Simulation summary

At the r²SCAN level, an O atom (bonded to 3 Ga; 2.83 Å from the defect) at interstitial H (charge +1; as a hydroxyl; nearest metals Ga at 2.4 Å, Ga at 2.4 Å, Ga at 2.8 Å, Zn at 2.9 Å and Ga at 3.0 Å) in amorphous GaZnO_x (Ga/Zn = 5/1) (remark: not checked against measurements; a learned potential made the glass; without the cell's charged background, about 0.2 eV higher per unit of positive charge; with the core hole its sign may differ) shows an O 1s binding energy shift in the initial-state approximation, relative to the O mean in the pristine film of 0.44 eV and an O 1s binding energy shift in the initial-state approximation, relative to the same atom without the defect of 0.07 eV.
At the r²SCAN level, an O atom (bonded to 3 In; 3.76 Å from the defect) at interstitial H (charge +1; as a hydroxyl; nearest metals In at 2.3 Å, Ga at 2.4 Å, Ga at 2.7 Å, In at 3.0 Å and In at 3.2 Å) in amorphous In-Ga oxide (In:Ga = 2:1) (remark: not checked against measurements; a learned potential made the glass; without the cell's charged background, about 0.2 eV higher per unit of positive charge; with the core hole its sign may differ) shows an O 1s binding energy shift in the initial-state approximation, relative to the O mean in the pristine film of -0.01 eV and an O 1s binding energy shift in the initial-state approximation, relative to the same atom without the defect of 0.26 eV.
At the r²SCAN level, an O vacancy holding one H (charge +1) in amorphous GaZnO_x (Ga/Zn = 1/2) (remark: not checked against measurements; a learned potential made the glass; without the cell's charged background, about 0.2 eV higher per unit of positive charge; with the core hole its sign may differ; some sites include a lasting rearrangement of the glass) shows an initial-state O 1s core-electron binding energy shift (ΔCEBE) from the same atoms in the defect-free host, averaged over O within 4 Å of the defect, mean of 21 sites sampled of 0.08 eV, a lowest of 21 per-site averages of the initial-state O 1s XPS binding energy shift for oxygen within 4 Å of the defect, with respect to the same atoms in its absence of -0.22 eV and an initial-state O 1s binding energy shift (averaged over O atoms within 4 Å of the defect, relative to the same atoms in the defect-free structure, maximum of 21 sites) of 0.25 eV.
According to r²SCAN, an O atom (bonded to 1 In, 2 Ga and 1 Zn; 3.82 Å from the defect) at interstitial H (charge -1; as a hydroxyl; nearest metals Ga at 2.3 Å, Ga at 2.3 Å, Zn at 2.8 Å, Zn at 3.0 Å and In at 3.0 Å) in a-In–Ga–Zn–O with cation ratio In:Ga:Zn = 1:2:1 (remark: not checked against measurements; a learned potential made the glass; metals trap two of the electrons, and in HSE06 such forms are almost never as stable as charge +1; includes a lasting rearrangement of the glass; without the cell's charged background, about 0.2 eV higher per unit of positive charge; with the core hole its sign may differ) has an O 1s binding energy shift in the initial-state approximation, relative to the O mean in the pristine film of 0.02 eV and an O 1s binding energy shift in the initial-state approximation, relative to the same atom without the defect of -0.32 eV.
At the r²SCAN level, an O atom (bonded to 2 In and 2 Zn; 2.29 Å from the defect) at an O vacancy (charge +2; the missing O was bonded to 4 Zn; nearest metals Zn at 2.3 Å, Zn at 2.4 Å, Zn at 2.4 Å, Zn at 3.3 Å and Zn at 3.4 Å) in InGaZnO4 (amorphous) (remark: not checked against measurements; a learned potential made the glass; without the cell's charged background, about 0.2 eV higher per unit of positive charge; with the core hole its sign may differ) shows an O 1s binding energy shift in the initial-state approximation, relative to the O mean in the pristine film of 0.29 eV and an O 1s binding energy shift in the initial-state approximation, relative to the same atom without the defect of 0.67 eV.
At the r²SCAN level, an O atom (bonded to 2 Ga and 1 Zn; 3.21 Å from the defect) at interstitial H (charge -1; as H on metal; nearest metals Ga at 1.8 Å, Zn at 1.8 Å, Zn at 2.8 Å, In at 2.9 Å and Ga at 3.1 Å) in a-In–Ga–Zn–O with cation ratio In:Ga:Zn = 1:3:2 (remark: not checked against measurements; a learned potential made the glass; usually not the lowest form at this charge; without the cell's charged background, about 0.2 eV higher per unit of positive charge; with the core hole its sign may differ) shows an O 1s binding energy shift in the initial-state approximation, relative to the O mean in the pristine film of 0.29 eV and an O 1s binding energy shift in the initial-state approximation, relative to the same atom without the defect of 0.01 eV.
According to r²SCAN, an O atom (bonded to 2 Ga and 1 Zn; 3.10 Å from the defect) at an O vacancy holding two H (charge +2; as one H on metal and a hydroxyl; the missing O was bonded to 2 Ga and 2 Zn; nearest metals Ga at 1.9 Å, Zn at 1.9 Å, Ga at 2.4 Å, Zn at 2.5 Å and Zn at 3.3 Å) in amorphous GaZnO_x (Ga/Zn = 2/1) (remark: not checked against measurements; a learned potential made the glass; without the cell's charged background, about 0.2 eV higher per unit of positive charge; with the core hole its sign may differ) has an O 1s binding energy shift in the initial-state approximation, relative to the O mean in the pristine film of -0.22 eV and an O 1s binding energy shift in the initial-state approximation, relative to the same atom without the defect of 0.22 eV.
At the r²SCAN level, an O atom (bonded to 2 In and 2 Zn; 3.79 Å from the defect) at an O vacancy holding one H (charge -1; as H on metal; the missing O was bonded to 3 In; nearest metals In at 2.1 Å, In at 2.2 Å, In at 2.3 Å, Zn at 3.1 Å and Zn at 3.2 Å) in amorphous InZnO_x (In/Zn = 1/1) (remark: not checked against measurements; a learned potential made the glass; it may ionize in a larger cell; metals trap two of the electrons, and in HSE06 such forms are almost never as stable as charge +1; without the cell's charged background, about 0.2 eV higher per unit of positive charge; with the core hole its sign may differ) shows an O 1s binding energy shift in the initial-state approximation, relative to the O mean in the pristine film of 0.18 eV and an O 1s binding energy shift in the initial-state approximation, relative to the same atom without the defect of -0.01 eV.
At the r²SCAN level, an O atom (bonded to 3 Ga; 2.63 Å from the defect) at interstitial H (charge -1; as a hydroxyl; nearest metals Ga at 2.4 Å, Ga at 2.4 Å, Ga at 2.5 Å, In at 2.6 Å and Ga at 3.1 Å) in amorphous In-Ga oxide (In:Ga = 1:2) (remark: not checked against measurements; a learned potential made the glass; metals trap two of the electrons, and in HSE06 such forms are almost never as stable as charge +1; includes a lasting rearrangement of the glass; without the cell's charged background, about 0.2 eV higher per unit of positive charge; with the core hole its sign may differ) shows an O 1s binding energy shift in the initial-state approximation, relative to the O mean in the pristine film of 0.17 eV and an O 1s binding energy shift in the initial-state approximation, relative to the same atom without the defect of -0.40 eV.
According to r²SCAN, an O atom (neighbours Zn at 1.93 Å (which has 2 O), Zn at 1.95 Å (4 O), Zn at 1.98 Å (4 O), Zn at 2.04 Å (4 O); 2.88 Å from the defect) at an O vacancy holding one H (charge -1; as H on metal; the missing O was bonded to 1 Ga and 3 Zn; nearest metals Zn at 1.5 Å, Ga at 1.7 Å, Zn at 2.0 Å, Zn at 2.3 Å and Ga at 3.4 Å) in a-In–Ga–Zn–O with cation ratio In:Ga:Zn = 1:3:6 (remark: not checked against measurements; a learned potential made the glass; metals trap two of the electrons, and in HSE06 such forms are almost never as stable as charge +1; without the cell's charged background, about 0.2 eV higher per unit of positive charge; with the core hole its sign may differ) has an O 1s binding energy shift in the initial-state approximation, relative to the O mean in the pristine film of -0.76 eV and an O 1s binding energy shift in the initial-state approximation, relative to the same atom without the defect of -0.60 eV.
At the r²SCAN level, an O atom (bonded to 3 In; 3.14 Å from the defect) at an O vacancy (charge 0; the missing O was bonded to 4 In; nearest metals In at 1.9 Å, In at 2.1 Å, In at 2.3 Å, In at 2.8 Å and In at 3.9 Å) in In2O3 (amorphous) (remark: not checked against measurements; a learned potential made the glass; the structure isn't a minimum in HSE06; it may ionize in a larger cell; with the core hole its sign may differ) shows an O 1s binding energy shift in the initial-state approximation, relative to the O mean in the pristine film of -0.61 eV and an O 1s binding energy shift in the initial-state approximation, relative to the same atom without the defect of 0.09 eV.
At the r²SCAN level, an O atom (bonded to 1 Ga and 2 Zn; 3.96 Å from the defect) at an O vacancy holding one H (charge +1; as H on metal; the missing O was bonded to 3 Ga; nearest metals Ga at 1.9 Å, Ga at 2.4 Å, Ga at 2.8 Å, Zn at 2.9 Å and Zn at 3.4 Å) in amorphous Ga-Zn oxide (Ga:Zn = 1:1) (remark: not checked against measurements; a learned potential made the glass; without the cell's charged background, about 0.2 eV higher per unit of positive charge; with the core hole its sign may differ) shows an O 1s binding energy shift in the initial-state approximation, relative to the O mean in the pristine film of -0.24 eV and an O 1s binding energy shift in the initial-state approximation, relative to the same atom without the defect of 0.09 eV.
At the r²SCAN level, an O atom (bonded to 3 In and 1 Zn; 2.47 Å from the defect) at an O vacancy with one H 3.6 Å away (charge -1; as H on metal; the missing O was bonded to 3 In and 1 Ga; the metals nearest to the vacant site are Zn at 1.5 Å, Ga at 1.6 Å, In at 2.5 Å, Zn at 2.8 Å and Zn at 3.5 Å) in a-In–Ga–Zn–O with cation ratio In:Ga:Zn = 3:1:2 (remark: not checked against measurements; a learned potential made the glass; it may ionize in a larger cell; metals trap two of the electrons, and in HSE06 such forms are almost never as stable as charge +1; without the cell's charged background, about 0.2 eV higher per unit of positive charge; with the core hole its sign may differ) shows an O 1s binding energy shift in the initial-state approximation, relative to the O mean in the pristine film of -0.15 eV and an O 1s binding energy shift in the initial-state approximation, relative to the same atom without the defect of -0.36 eV.
At the r²SCAN level, an O atom (bonded to 2 In and 2 Zn; to 3 In and 2 Zn without the defect; 2.83 Å from the defect) at an O vacancy with one H 2.8 Å away (charge -1; as H on metal; the missing O was bonded to 3 In; the metals nearest to the vacant site are In at 1.4 Å, Zn at 2.0 Å, Zn at 2.4 Å, In at 2.5 Å and Zn at 3.2 Å) in amorphous InZnO_x (In/Zn = 2/1) (remark: not checked against measurements; a learned potential made the glass; the structure isn't a minimum in HSE06; it may ionize in a larger cell; metals trap two of the electrons, and in HSE06 such forms are almost never as stable as charge +1; without the cell's charged background, about 0.2 eV higher per unit of positive charge; with the core hole its sign may differ) shows an O 1s binding energy shift in the initial-state approximation, relative to the O mean in the pristine film of -0.07 eV and an O 1s binding energy shift in the initial-state approximation, relative to the same atom without the defect of -0.29 eV.
According to r²SCAN, an O atom (neighbours Ga at 1.84 Å (which has 4 O), Ga at 1.86 Å (4 O), Zn at 2.01 Å (4 O); 2.18 Å from the defect) at an O vacancy (charge +2; the missing O was bonded to 2 Ga and 1 Zn; nearest metals Ga at 2.0 Å, Ga at 2.3 Å, Ga at 2.6 Å, Zn at 2.7 Å and In at 3.4 Å) in a-In–Ga–Zn–O with cation ratio In:Ga:Zn = 1:4:1 (remark: not checked against measurements; a learned potential made the glass; includes a lasting rearrangement of the glass; without the cell's charged background, about 0.2 eV higher per unit of positive charge; with the core hole its sign may differ) has an O 1s binding energy shift in the initial-state approximation, relative to the O mean in the pristine film of 0.47 eV and an O 1s binding energy shift in the initial-state approximation, relative to the same atom without the defect of 0.58 eV.
At the r²SCAN level, an O atom (neighbours Ga at 1.87 Å (which has 5 O), Ga at 1.92 Å (4 O), In at 2.33 Å (6 O), In at 2.45 Å (6 O); 1.84 Å from the defect) at an O vacancy (charge +2; the missing O was bonded to 3 In and 1 Ga; nearest metals In at 2.1 Å, Ga at 2.4 Å, In at 2.5 Å, In at 2.7 Å and Ga at 3.3 Å) in amorphous In-Ga oxide (In:Ga = 3:1) (remark: not checked against measurements; a learned potential made the glass; without the cell's charged background, about 0.2 eV higher per unit of positive charge; with the core hole its sign may differ) shows an O 1s binding energy shift in the initial-state approximation, relative to the O mean in the pristine film of 0.48 eV and an O 1s binding energy shift in the initial-state approximation, relative to the same atom without the defect of 0.76 eV.
At the r²SCAN level, an O atom (bonded to 4 In; to 3 In without the defect; 3.19 Å from the defect) at an O vacancy holding two H (charge 0; as two H on metals; the missing O was bonded to 3 In; nearest metals In at 1.8 Å, In at 2.3 Å, In at 2.4 Å, In at 3.1 Å and In at 3.3 Å) in amorphous InZnO_x (In/Zn = 5/1) (remark: not checked against measurements; a learned potential made the glass; with the core hole its sign may differ) shows an O 1s binding energy shift in the initial-state approximation, relative to the O mean in the pristine film of -0.03 eV and an O 1s binding energy shift in the initial-state approximation, relative to the same atom without the defect of 0.28 eV.
At the r²SCAN level, an O atom (bonded to 2 Ga and 1 Zn; 3.09 Å from the defect) at an O vacancy (charge +2; the missing O was bonded to 1 In and 2 Ga; nearest metals In at 1.9 Å, Ga at 2.2 Å, Ga at 2.7 Å, Ga at 3.4 Å and Ga at 3.5 Å) in a-In–Ga–Zn–O with cation ratio In:Ga:Zn = 3:2:1 (remark: not checked against measurements; a learned potential made the glass; includes a lasting rearrangement of the glass; without the cell's charged background, about 0.2 eV higher per unit of positive charge; with the core hole its sign may differ) shows an O 1s binding energy shift in the initial-state approximation, relative to the O mean in the pristine film of 0.14 eV and an O 1s binding energy shift in the initial-state approximation, relative to the same atom without the defect of 0.08 eV.
According to r²SCAN, an O atom (bonded to 1 Ga and 3 Zn; 3.49 Å from the defect) at interstitial H (charge -1; as a hydroxyl; nearest metals Zn at 2.5 Å, Zn at 2.5 Å, Zn at 2.8 Å, Zn at 2.9 Å and Ga at 3.0 Å) in amorphous GaZnO_x (Ga/Zn = 1/5) (remark: not checked against measurements; a learned potential made the glass; metals trap two of the electrons, and in HSE06 such forms are almost never as stable as charge +1; includes a lasting rearrangement of the glass; without the cell's charged background, about 0.2 eV higher per unit of positive charge; with the core hole its sign may differ) has an O 1s binding energy shift in the initial-state approximation, relative to the O mean in the pristine film of 0.45 eV and an O 1s binding energy shift in the initial-state approximation, relative to the same atom without the defect of 0.13 eV.
At the r²SCAN level, an O atom (neighbours Ga at 1.83 Å (which has 4 O), Ga at 1.86 Å (4 O), In at 2.27 Å (5 O); 3.31 Å from the defect) at an O vacancy (charge 0; the missing O was bonded to 3 Ga; nearest metals Ga at 1.7 Å, Ga at 2.2 Å, Ga at 2.2 Å, Ga at 3.4 Å and Ga at 3.5 Å) in amorphous InGaO_x (In/Ga = 1/5) (remark: not checked against measurements; a learned potential made the glass; includes a lasting rearrangement of the glass; with the core hole its sign may differ) shows an O 1s binding energy shift in the initial-state approximation, relative to the O mean in the pristine film of 0.27 eV and an O 1s binding energy shift in the initial-state approximation, relative to the same atom without the defect of 0.47 eV.
According to r²SCAN, an O atom (bonded to 1 In and 3 Zn; 2.54 Å from the defect) at an O vacancy holding one H (charge -1; as H on metal; the missing O was bonded to 1 In and 3 Zn; nearest metals Zn at 1.7 Å, Zn at 1.9 Å, In at 2.1 Å, Zn at 2.6 Å and Zn at 2.9 Å) in amorphous In-Zn oxide (In:Zn = 1:5) (remark: not checked against measurements; a learned potential made the glass; it may ionize in a larger cell; metals trap two of the electrons, and in HSE06 such forms are almost never as stable as charge +1; without the cell's charged background, about 0.2 eV higher per unit of positive charge; with the core hole its sign may differ) has an O 1s binding energy shift in the initial-state approximation, relative to the O mean in the pristine film of -0.12 eV and an O 1s binding energy shift in the initial-state approximation, relative to the same atom without the defect of -0.08 eV.
According to r²SCAN, an O atom (bonded to 2 In, 1 Ga and 1 Zn; 2.87 Å from the defect) at an O vacancy (charge +2; the missing O was bonded to 2 In, 1 Ga and 1 Zn; nearest metals In at 2.3 Å, Zn at 2.3 Å, In at 2.9 Å, Ga at 2.9 Å and Ga at 3.4 Å) in a-In–Ga–Zn–O with cation ratio In:Ga:Zn = 2:3:1 (remark: not checked against measurements; a learned potential made the glass; without the cell's charged background, about 0.2 eV higher per unit of positive charge; with the core hole its sign may differ) has an O 1s binding energy shift in the initial-state approximation, relative to the O mean in the pristine film of 0.31 eV and an O 1s binding energy shift in the initial-state approximation, relative to the same atom without the defect of 0.12 eV.
According to r²SCAN, an O atom (bonded to 2 In and 1 Zn; 3.52 Å from the defect) at an O vacancy holding one H (charge -1; as H on metal; the missing O was bonded to 2 In and 2 Zn; nearest metals Zn at 1.8 Å, Zn at 1.9 Å, In at 2.1 Å, In at 2.6 Å and Zn at 3.7 Å) in a-In–Ga–Zn–O with cation ratio In:Ga:Zn = 3:1:1 (remark: not checked against measurements; a learned potential made the glass; it may ionize in a larger cell; metals trap two of the electrons, and in HSE06 such forms are almost never as stable as charge +1; without the cell's charged background, about 0.2 eV higher per unit of positive charge; with the core hole its sign may differ) has an O 1s binding energy shift in the initial-state approximation, relative to the O mean in the pristine film of -0.26 eV and an O 1s binding energy shift in the initial-state approximation, relative to the same atom without the defect of -0.14 eV.
According to r²SCAN, an O atom (bonded to 1 In, 1 Ga and 2 Zn; to 1 In, 1 Ga and 1 Zn without the defect; 3.07 Å from the defect) at interstitial H (charge -1; as a hydroxyl; nearest metals Zn at 2.4 Å, In at 2.6 Å, In at 2.7 Å, In at 3.0 Å and In at 3.3 Å) in a-In–Ga–Zn–O with cation ratio In:Ga:Zn = 4:1:1 (remark: not checked against measurements; a learned potential made the glass; metals trap two of the electrons, and in HSE06 such forms are almost never as stable as charge +1; includes a lasting rearrangement of the glass; without the cell's charged background, about 0.2 eV higher per unit of positive charge; with the core hole its sign may differ) has an O 1s binding energy shift in the initial-state approximation, relative to the O mean in the pristine film of 0.42 eV and an O 1s binding energy shift in the initial-state approximation, relative to the same atom without the defect of 0.39 eV.
At the r²SCAN level, an O atom (bonded to 1 In, 1 Ga and 2 Zn; 3.63 Å from the defect) at interstitial H (charge -1; as a hydroxyl; nearest metals Ga at 2.4 Å, Ga at 2.6 Å, Ga at 2.6 Å, Zn at 2.7 Å and Zn at 2.8 Å) in amorphous In-Ga-Zn oxide (In:Ga:Zn = 1:1:4) (remark: not checked against measurements; a learned potential made the glass; it may ionize in a larger cell; metals trap two of the electrons, and in HSE06 such forms are almost never as stable as charge +1; includes a lasting rearrangement of the glass; without the cell's charged background, about 0.2 eV higher per unit of positive charge; with the core hole its sign may differ) shows an O 1s binding energy shift in the initial-state approximation, relative to the O mean in the pristine film of 0.46 eV and an O 1s binding energy shift in the initial-state approximation, relative to the same atom without the defect of -0.04 eV.
At the r²SCAN level, an O atom (bonded to 2 In and 1 Zn; 3.54 Å from the defect) at an O vacancy (charge +2; the missing O was bonded to 3 In and 1 Zn; nearest metals Zn at 2.0 Å, In at 2.2 Å, In at 2.6 Å, Zn at 2.8 Å and In at 3.2 Å) in a-In–Ga–Zn–O with cation ratio In:Ga:Zn = 2:1:2 (remark: not checked against measurements; a learned potential made the glass; without the cell's charged background, about 0.2 eV higher per unit of positive charge; with the core hole its sign may differ) shows an O 1s binding energy shift in the initial-state approximation, relative to the O mean in the pristine film of -0.53 eV and an O 1s binding energy shift in the initial-state approximation, relative to the same atom without the defect of 0.06 eV.
At the r²SCAN level, an O atom (bonded to 3 Ga; 3.10 Å from the defect) at an O vacancy (charge 0; the missing O was bonded to 3 Ga; nearest metals Ga at 1.5 Å, Ga at 1.6 Å, Ga at 2.4 Å, In at 3.4 Å and Ga at 3.4 Å) in amorphous InGaO_x (In/Ga = 1/1) (remark: not checked against measurements; a learned potential made the glass; with the core hole its sign may differ) shows an O 1s binding energy shift in the initial-state approximation, relative to the O mean in the pristine film of 0.33 eV and an O 1s binding energy shift in the initial-state approximation, relative to the same atom without the defect of -0.17 eV.
At the r²SCAN level, an O atom (bonded to 2 In and 2 Zn; 3.50 Å from the defect) at an O vacancy holding two H (charge 0; as two H on metals; the missing O was bonded to 4 Zn; nearest metals Zn at 1.7 Å, Zn at 2.0 Å, Zn at 2.5 Å, Zn at 3.1 Å and Zn at 3.4 Å) in amorphous InZnO_x (In/Zn = 1/3) (remark: not checked against measurements; a learned potential made the glass; includes a lasting rearrangement of the glass; with the core hole its sign may differ) shows an O 1s binding energy shift in the initial-state approximation, relative to the O mean in the pristine film of 0.37 eV and an O 1s binding energy shift in the initial-state approximation, relative to the same atom without the defect of -0.02 eV.
According to r²SCAN, an O atom (bonded to 2 In and 2 Zn; 3.50 Å from the defect) at interstitial H (charge -1; as a hydroxyl; nearest metals Zn at 2.5 Å, Zn at 2.6 Å, Ga at 2.6 Å, Zn at 2.7 Å and Zn at 3.0 Å) in a-In–Ga–Zn–O with cation ratio In:Ga:Zn = 5:1:6 (remark: not checked against measurements; a learned potential made the glass; it may ionize in a larger cell; metals trap two of the electrons, and in HSE06 such forms are almost never as stable as charge +1; includes a lasting rearrangement of the glass; without the cell's charged background, about 0.2 eV higher per unit of positive charge; with the core hole its sign may differ) has an O 1s binding energy shift in the initial-state approximation, relative to the O mean in the pristine film of -0.08 eV and an O 1s binding energy shift in the initial-state approximation, relative to the same atom without the defect of 0.08 eV.
At the r²SCAN level, an O atom (bonded to 1 In and 2 Zn; 3.34 Å from the defect) at an O vacancy with one H 3.8 Å away (charge -1; as H on metal; the missing O was bonded to 1 Ga and 2 Zn; the metals nearest to the vacant site are In at 1.6 Å, In at 1.8 Å, Zn at 1.9 Å, Zn at 3.5 Å and In at 3.6 Å) in amorphous In-Ga-Zn oxide (In:Ga:Zn = 5:1:3) (remark: not checked against measurements; a learned potential made the glass; it may ionize in a larger cell; metals trap two of the electrons, and in HSE06 such forms are almost never as stable as charge +1; without the cell's charged background, about 0.2 eV higher per unit of positive charge; with the core hole its sign may differ) shows an O 1s binding energy shift in the initial-state approximation, relative to the O mean in the pristine film of -0.66 eV and an O 1s binding energy shift in the initial-state approximation, relative to the same atom without the defect of -0.08 eV.
At the r²SCAN level, an O atom (bonded to 1 In and 2 Zn; 3.01 Å from the defect) at interstitial H (charge -1; as H on metal; nearest metals Zn at 1.6 Å, Ga at 1.7 Å, Ga at 3.5 Å, In at 3.5 Å and In at 3.6 Å) in a-In–Ga–Zn–O with cation ratio In:Ga:Zn = 1:1:2 (remark: not checked against measurements; a learned potential made the glass; usually not the lowest form at this charge; without the cell's charged background, about 0.2 eV higher per unit of positive charge; with the core hole its sign may differ) shows an O 1s binding energy shift in the initial-state approximation, relative to the O mean in the pristine film of -0.76 eV and an O 1s binding energy shift in the initial-state approximation, relative to the same atom without the defect of -0.16 eV.
According to r²SCAN, an O atom (bonded to 3 In and 1 Zn; 3.28 Å from the defect) at an O vacancy (charge 0; the missing O was bonded to 3 Zn; nearest metals Zn at 1.5 Å, Zn at 1.7 Å, Zn at 1.7 Å, Zn at 2.9 Å and Zn at 3.2 Å) in amorphous InZnO_x (In/Zn = 1/2) (remark: not checked against measurements; a learned potential made the glass; with the core hole its sign may differ) has an O 1s binding energy shift in the initial-state approximation, relative to the O mean in the pristine film of -0.41 eV and an O 1s binding energy shift in the initial-state approximation, relative to the same atom without the defect of 0.01 eV.